With HSE06 ΔSCF on r2SCAN geometries, we obtain for substitutional Mo on the Ga site in beta-gallium oxide (No. 12) (charge +3, on the Ga site with 4 O at 1.84 to 1.87 Å, atom: O with 1 Mo at 1.75 Å and 2 Ga at 2.20 to 2.21 Å, 1.8 Å from the defect) (remark: such values missed their lab check) an O 1s XPS chemical shift vs. the equivalent site in the defect-free crystal of 2.65 eV and an O 1s core-level binding energy shift relative to the average over O sites in the perfect crystal of 2.42 eV.
Calculations on the aqueous species La(C₂H₄NO₂)(H₂O)₈²⁺ (tricapped trigonal prismatic, singlet, ligand bound by 1 carboxyl O; ligand, in any protonation state: glycinate) with B3LYP-D4/C-PCM with no outer waters yield a max. harmonic vib. freq. of 3840 1/cm.
Calculations on the protonolysis channel of the gas-phase TiCl₄ + (CH₃)₂NNH₂ reaction leading to Ti(CH₃N(CH₃)NH)Cl₃ + HCl with CCSD(T)//ωB97X-D3(BJ) (remark: the same calculation in ωB97M-V missed its lab check on transition metals' reaction enthalpies) yield a ΔH_r(T = 298 K) of -18.3 kJ mol⁻¹.
Calculations on the gas-phase reaction GeCl4(OH2) → GeCl4 + H2O with PBE0-D3(BJ) (remark: a ligand is only loosely held) yield a R(Ge-O_LG) in the reactant, LG = leaving group of 3.357 angstrom, an overall Wiberg-Mayer bond order between the leaving ligand and the rest of the complex of 0.00, a net charge on the dissociating ligand in the undissociated reactant from Bader analysis of 0.00 e and a vertical bond dissociation energy, electronic energy only of 12 kJ mol⁻¹.
Calculations on the Co interstitial in monoclinic hafnium oxide (No. 14) with HSE06 (remark: a lower state may be missing; less sure for a partly filled d or f shell; the host's gap may be too narrow; this method missed its lab check) yield a triple donor level (+3/+2) above E_v of 1.03 eV, a triple donor level (+3/+2) below E_c of 4.66 eV, a double donor level (+2/+1) above E_v of 3.00 eV, a double donor level (+2/+1) below E_c of 2.68 eV, a donor level (+1/0) above E_v of 4.63 eV and a donor level (+1/0) below E_c of 1.05 eV.
Calculations on I2(ads) on Si-terminated MoSi₂(112), tetragonal phase with rev-vdW-DF2 (remark: this method missed its lab check on binding energies) yield a harmonic-oscillator adsorption free energy at 10 Pa, 200 °C of -0.11 eV, a harmonic-oscillator adsorption free energy at 10 Pa, 300 °C of 0.12 eV and a harmonic-oscillator adsorption free energy at 10 Pa, 400 °C of 0.35 eV.
Calculations on boron interstitial at an intrinsic-type stacking fault with (111) fault plane in copper (No. 225) with PBEsol on r2SCAN geometries (remark: not checked against measurements) yield a minimum segregation energy over the fault sites (E_seg < 0 when bound) of -0.144 eV.
With PBEsol on HSE06 geometries, we obtain for substitutional Cr on the Si site in β-silicon nitride (charge +1, spin 1/2, about Cs symmetry, nucleus: Cr with 4 N at 1.77 to 1.79 Å, part of the defect and with the most spin) (remark: not checked against measurements) a ⁵³Cr quadrupolar coupling constant C_Q of 17.0 MHz.
Calculations on the reaction CH3* + O* → CH2* + OH* on Ru(10-11) with harmonic transition-state theory on optB88-vdW//rev-vdW-DF2 (remark: the same calculation in rev-vdW-DF2 missed its lab check on barriers) yield a 200 °C forward rate constant per site at unit coverages, log10(k/s⁻¹) of -0.7, a 300 °C forward rate constant per site at unit coverages, log10(k/s⁻¹) of 1.7, a 400 °C forward rate constant per site at unit coverages, log10(k/s⁻¹) of 3.4 and a common logarithm of the rate constant of the back reaction in s⁻¹ per site, at 300 °C and unit coverages of 4.5.
Calculations on CH₃N(CH₃)CH₂C(CH₃)O adsorbed on θ-CuAl₂(001) with Al termination with rev-vdW-DF2 yield a d_min(C–Al), adsorbate C to surface Al of 2.08 angstrom, a d_min(O–Al), adsorbate O to surface Al of 1.85 angstrom, a d_min(N–Al), adsorbate N to surface Al of 2.14 angstrom, a r_max(C–C), adsorbate-internal bonds of 1.55 angstrom, an adsorbate C–O bond length of 1.51 angstrom and a longest C-N bond length in the adsorbate of 1.50 angstrom.
Calculations on gaseous Ru(cod)(CO)3 (10 Pa in 100 Pa of N2, cod: 1,5-cyclooctadiene) with unimolecular rate theory on ωB97M(2)//PBE0-D3(BJ) (remark: the same calculation in ωB97M-V missed its lab check on main-group rates; faster routes may be missing) yield a log10 of an upper bound on the summed rates of all one-step unimolecular decomposition channels in s⁻¹ at 100 °C of -2.0, a log10 of an upper bound on the summed rates of all one-step unimolecular decomposition channels in s⁻¹ at 200 °C of 2.2, a log10 of an upper bound on the summed rates of all one-step unimolecular decomposition channels in s⁻¹ at 300 °C of 5.0, a log10 of an upper bound on the summed rates of all one-step unimolecular decomposition channels in s⁻¹ at 400 °C of 6.4 and a temperature at which the upper bound on the total single-step unimolecular decomposition rate constant reaches 0.01 s⁻¹ of 100 °C.
With r2SCAN+rVV10, we obtain for the band of the Si-H stretch of SiH bonded to three Si (one mode per cell) at the reacting site after the step Si-H* + MoO2Cl2 → Si-MoO2Cl* + HCl on Si(100)-(2×1):H with one H bonded to each Si of every dimer (simulation cell of 1.2 nm²) (remark: not checked against measurements; this method's intensities are noisy on Si and Ge, and weak ones by twofold or more; the product may have lower forms) an IR intensity per cell with the field normal to the surface of 8.1 km/mol.
With harmonic transition-state theory on optB88-vdW//rev-vdW-DF2, we obtain for the decomposition of adsorbed Al(CH₃CH(CH₂)CH₃)F₂ to surface-bound Al(CH₃CH(CH₂)CH₃)F and one F adatom on the Al-terminated (110) surface of Al₃Ti (remark: the same calculation in rev-vdW-DF2 missed its lab check on barriers) a base-10 logarithm of the forward reaction rate constant in s⁻¹ at 200 °C of 6.5, a base-10 logarithm of the forward reaction rate constant in s⁻¹ at 300 °C of 7.7, a base-10 logarithm of the forward reaction rate constant in s⁻¹ at 400 °C of 8.5, a common logarithm of the rate constant of the back reaction in s⁻¹ per site, at 300 °C and unit coverages of 11.5 and a log10 of the fraction of gas-phase collisions with the surface that lead to reaction at 300 °C of 0.0.
Calculations on CH₃C(C)N* dissociation to CH₃CC* + N* at the (0001) surface of cobalt with rev-vdW-DF2 (remark: not checked against measurements) yield a ΔE of reaction with adsorbates at infinite separation of -0.26 eV.
Calculations on the reaction [C4H9S]* + Ru(EtCp)2 → EtCp* + [C4H9S]Ru(EtCp) (Ru(EtCp)2 = bis(ethylcyclopentadienyl)ruthenium) at a full inhibitor layer of butanethiol (bound by BuSH + OH* → C4H9S* + H2O; 5.6 per nm²) on Cu2O(100) with 5.6 bridging OH per nm² (a model of copper's native oxide) (1.43 nm² cell, gas at 10 Pa) with transition-state theory on optB88-vdW//r2SCAN+rVV10 (remark: not checked against measurements; a surface atom is drawn up, over an unknown barrier; an inhibitor lifts off the surface, over an unknown barrier; crowded by its periodic images; from a constrained structure, not a true saddle; the final products' energy is unknown; with estimated vibrations) yield a log10 of the site-normalized net reaction rate in s⁻¹ at 150 °C, with competing channels neglected of -65.3, a log10 of the site-normalized net reaction rate in s⁻¹ at 250 °C, with competing channels neglected of -52.9 and a log10 of the site-normalized net reaction rate in s⁻¹ at 350 °C, with competing channels neglected of -44.4.
With r2SCAN, we obtain for a Re substitutional in diamond-cubic germanium (No. 227) (defect charge of -1) a Re–Ge distance to the 4 nearest Ge neighbors of 2.39 angstrom and a stretching force constant between rhenium and each of its 4 nearest germanium atoms of 11.9 eV/Å².
Calculations on rock salt GaN with Er on 8.33% of the cation sites (stress-free, one quasi-random Ga44Er4N48 cell) with LDA (remark: not checked against measurements) yield an a-axis length of 4.246 angstrom.
Calculations on an O atom (bonded to 3 In and 1 Ga; 3.83 Å from the defect) at an O vacancy holding two H (charge 0; as two H on metals; the missing O was bonded to 1 In and 2 Ga; nearest metals Ga at 1.9 Å, Ga at 2.0 Å, In at 2.2 Å, In at 3.5 Å and Ga at 3.7 Å) in amorphous In-Ga mixed oxide with a molar In-to-Ga ratio of 1:1 with LAK on r2SCAN geometries (remark: such values missed their lab check; a learned potential made the glass; the sign means little, as η is near 1) yield an oxygen-17 quadrupolar coupling C_Q of -2.27 MHz.
With ωB97M-V/SMD//B3LYP-D4, we obtain for Ga–Sb bond cleavage in GaCl₂(H₂O)-SbH₂ (a cluster model of GaSb) by HBr in aqueous solution (with 3 extra waters treated explicitly, 1 mol L⁻¹ preassembled etchant, metal first coordinates the incoming group) (remark: this method missed its lab check; the metal has fewer neighbors than in many solids, so may react far more easily than its film; the metal may hold too few waters; ωB97M-V's barriers on metals are below measured ones) a gas-phase electronic term ΔE‡_gas of the Gibbs energy of activation at 25 °C of 66.6 kJ mol⁻¹, a ΔΔG‡_solv (continuum model, 25 °C) of 16.2 kJ mol⁻¹, a ZPE contribution to ΔG‡ at 25 °C of -11.9 kJ mol⁻¹, a thermal enthalpy contribution to the Gibbs free energy of activation at 25 °C of -1.4 kJ mol⁻¹ and an entropy correction (-TΔS) to the Gibbs activation energy at 25 °C of 3.3 kJ mol⁻¹.
Calculations on an O atom (neighbours Ga at 1.95 Å (which has 4 O), In at 2.10 Å (6 O), In at 2.12 Å (6 O); 3.27 Å from the defect) at an O vacancy (charge 0; the missing O was bonded to 1 Ga and 2 Zn; nearest metals Ga at 1.6 Å, Zn at 1.7 Å, Zn at 1.7 Å, Zn at 3.0 Å and Zn at 3.2 Å) in amorphous indium gallium zinc oxide with an atomic ratio of In:Ga:Zn = 5:1:3 (1 eV broadening applied, energy calibrant: measured ZnO peak) with r2SCAN with half a core hole (remark: not checked against measurements; a learned potential made the glass) yield a maximum cross-section σ_max of the 1st of 3 O K-edge absorption peaks of 0.98 Mb, an O K-edge absorption cross section at the 2nd of 3 peaks of 1.08 Mb and an oxygen K-edge X-ray absorption cross section at peak 3 of 3 of 0.53 Mb.
Calculations on a free-standing HfO₂ slab (parent phase: monoclinic P21/c, orientation: (1̄11), cation layers: 6) (Hf-site Mg doping in the outermost metal layer, 1 Mg and 1 vacant O site per 44 Å² of film, uncapped) with one-shot HSE06 on r2SCAN+rVV10 orbitals and geometries (remark: the same calculation in r2SCAN+rVV10 missed its lab check) yield a segregation energy from the film's middle (negative if favorable) of -1.703 eV per Mg.
Calculations on the bond-breaking step that turns adsorbed AlHI into adsorbed AlH plus iodine adatom on Al/Ir-terminated IrAl(110) with harmonic transition-state theory on RPBE//rev-vdW-DF2 (remark: a bond is so stretched that an adsorbate may be little more than its pieces; the barrier may be far too high, as the path may not begin at the reactant's lowest pose; DFT didn't follow the whole path; the saddle is mainly another motion than the bond's breaking) yield a base-10 logarithm of the forward reaction rate constant in s⁻¹ at 200 °C of 1.6, a base-10 logarithm of the forward reaction rate constant in s⁻¹ at 300 °C of 3.5 and a base-10 logarithm of the forward reaction rate constant in s⁻¹ at 400 °C of 4.8.
With r2SCAN on HSE06 geometries, we obtain for Mg on Al's site in wurtzite AlN (P63mc) (charge 0, spin 1/2, about C3v symmetry, nucleus: N with 3 Al at 1.84 to 1.88 Å and 1 Mg at 1.99 Å, 3.33 Å from the atom with the most spin, mean of 3 alike) (remark: the sign means little, as η is near 1) a C_Q(¹⁴N) of -0.56 MHz.
Calculations on the O-H pair (O_N–Hᵢ) in wurtzite gallium nitride (most favourable atomic arrangement for each defect charge) with DD-r2SCAN (remark: the pair may not be bound; not checked against measurements) yield a transition level (+2/0) above E_v of 2.29 eV, a dε(+2/0)/dP, referenced to the VBM of -5 meV/GPa and a pressure coefficient of the (+2/0) transition level relative to the conduction band, as depth below the CBM of 42 meV/GPa.
With r2SCAN+rVV10 on rescaled rev-vdW-DF2 geometries, we obtain for Hf substituting for one Si atom at a depth of 0.6 Å in Co/Si-terminated CoSi(100) (remark: the same calculation in rev-vdW-DF2 missed its lab check on pure metals; the slab may have a lower magnetic state; the clean slab may be magnetic) an energy to replace one silicon atom with hafnium using the elemental solids as reservoirs of 0.32 eV.
With r2SCAN + a Boltzmann size-effect model, we obtain for NiAs-type CuSn (single-crystalline, (0001) top surface, in-plane current with I ⟂ [112̄0], specularity parameter p = 0 at all surfaces) (remark: not checked against measurements; its bulk resistivity comes from a calculation that missed its lab check) a 295 K resistivity of a square nanowire, 5 nm × 5 nm cross-section of 23.7 micro-ohm cm, a 295 K resistivity of a square nanowire, 10 nm × 10 nm cross-section of 14.5 micro-ohm cm and a 295 K resistivity of a square nanowire, 20 nm × 20 nm cross-section of 9.86 micro-ohm cm.
Calculations on the reaction O-H* + GaCl3 → O-GaCl2* + HCl on amorphous SiO₂ with 4.1×10¹⁴ OH/cm² (surface cell area 1.45 nm², p = 10 Pa) with transition-state theory on ωB97M-V//r2SCAN+rVV10 (remark: r2SCAN+rVV10 missed its lab check on sticking probabilities; one patch of a glass that a learned potential made; the adsorbed and transition states count from slightly different forms of the surface; the reference surface relaxed to a lower form; the slab has a lower form) yield a log10 of the site-normalized net reaction rate in s⁻¹ at 150 °C, with competing channels neglected of 2.0, a log10 of the site-normalized net reaction rate in s⁻¹ at 250 °C, with competing channels neglected of 3.0, a log10 of the site-normalized net reaction rate in s⁻¹ at 350 °C, with competing channels neglected of 2.4 and a log10 of the site-normalized net reaction rate in s⁻¹ at 450 °C, with competing channels neglected of 2.0.
Calculations on a Zn atom (bonded to 4 O and 1 H; to 4 O without the defect; 2.23 Å from the defect) at interstitial H (charge -1; as H on metal; nearest metals Ga at 1.5 Å, Zn at 2.2 Å, Zn at 2.3 Å, Zn at 2.9 Å and Zn at 3.4 Å) in amorphous Ga-Zn mixed oxide with a molar Ga-to-Zn ratio of 1:2 with LAK on r2SCAN geometries (remark: such values missed their lab check; a learned potential made the glass; usually not the lowest form at this charge) yield a ⁶⁷Zn quadrupole coupling constant (C_Q) of -27.5 MHz.
Calculations on a surface Co atom (bonded to 7 Si, and to Mg of the adsorbate; 0.6 Å below the adsorbate-free surface's top heavy atom) beside intact adsorbed MgCp2 on bare CoSi2(111), ending in a Si-Co-Si trilayer (coverage 0.91 per nm²) with RPBE ΔSCF on r2SCAN+rVV10 geometries (remark: its lab check passed, but had no case like this; partly dissociated, with a bond stretched by over 18%) yield a cobalt 2p3/2 core-electron binding energy shift (ΔCEBE) from the same level in the substrate of -0.03 eV.
Calculations on the reaction SiH3Cl(g) → SiH2Cl* + H* (dissociative adsorption) at the two atoms of one dimer (bare Ge and bare Ge) on otherwise H-covered Si(001)-2×1 (2.36 nm² cell) with transition-state theory on ωB97M-V//r2SCAN+rVV10 (remark: r2SCAN+rVV10 missed its lab check on barriers) yield a lg(k/s⁻¹), adsorbed state → TS, at 800 °C of 9.9 and a lg(k/s⁻¹), adsorbed state → TS, at 1000 °C of 10.3.
Calculations on initially clean Ir(111) after adsorption of 5.2 N atoms per nm² (cell area 0.76 nm²) with rev-vdW-DF2//r2SCAN+rVV10 (remark: r2SCAN+rVV10 missed its lab check on level shifts) yield a surface work function of 6.11 eV and a work function shift with respect to the unmodified surface of 0.34 eV.
With scalar-relativistic r2SCAN, we obtain for an isolated Rh⁰–Ta⁰ atom pair (lowest electronic state identified) a highest occupied molecular orbital energy at a separation of 1.4 Å of -3.65 eV, a highest occupied molecular orbital energy at a separation of 1.5 Å of -3.67 eV, a highest occupied molecular orbital energy at a separation of 1.6 Å of -3.68 eV, a highest occupied molecular orbital energy at a separation of 1.8 Å of -3.74 eV and a highest occupied molecular orbital energy at a separation of 2 Å of -3.79 eV.